Calculated properties

compound	space group	system	method	remark	activation energy for migration along [100] neglecting zero-point energy [eV]	migration energy E_m along [100] including r2SCAN ZPE [eV]
ZrSi2 (zirconium disilicide)	Cmcm	interstitial chlorine (Cl_i) diffusion, at the energy minimum Cl displaces one Si atom and sits on its lattice site	r2SCAN+rVV10 on rescaled r2SCAN geometries	not checked against measurements; reaching this path from the most stable site may cost more	1.17	1.16